Simulation summary

Formula  Symmetry  Functional  Formation energy from the elements [eV per atom]
orthorhombic TaBa2Sb3  Pnma  DFT-r2SCAN  -0.78